Within DFT-r2SCAN, monoclinic Cd2V2O7 (cadmium pyrovanadate) (space group C2/m, no. 12) (-3.6% biaxial strain in the (001) plane, other dimensions held) is found to have a mean electron effective mass of 1.62 electron masses.